When P substituting for Se (site 2 of 4) in TaPt3Se8 (P-3m1) (1 in 24) is calculated with DFT-r2SCAN, the DOS within ~0.4 eV of EF is 0.277 states/eV per atom.
We ran r2SCAN+rVV10 on Al-site Zn (Zn_Al) in C11b Cr2Al (I4/mmm, no. 139) (1 of 9 replaced) and found that its DOS within ~0.4 eV of EF is 0.716 states/eV per atom.
When Al substituting for In in Zr2InN (P63/mmc) (1 in 8) is calculated with DFT-r2SCAN, the DOS within ~0.4 eV of EF is 0.383 states/eV per atom.
We ran DFT-HSE06 on Ir-site Pt (Pt_Ir) (site 1 of 2) in Co3 Ir3 W2 (Amm2, no. 38) (1 of 12 replaced) and found that its DOS within ~0.4 eV of EF is 0.345 states/eV per atom, its spin polarisation near the Fermi level is 28.62 %, its total magnetic moment per cell is 17.23 μ_B and its maximum local spin moment is 1.950 μ_B.